DFT results

Compound & System & Functional & Remark & Segregation energy from the same sort of site in bulk NiSi (negative if bound) at the most stable site [eV] \\
\hline
interstitial O solute at the (011) twin interface in NiSi with the MnP structure & 1.51 solutes per nm² of boundary & RPBE & not checked against measurements & -0.24 \\